DFT results

Formula; Symmetry; Theory; Result
Zr4PdP; P4/mcc; PBEsol with the coupling to phonons; Sommerfeld constant γ 19.37 mJ/(mol K²)
MoSi2-type Zr2Cu; -; DFT-r2SCAN; root-mean-square Fermi speed ⟨v_F²⟩^(1/2) 4.55 10⁵ m/s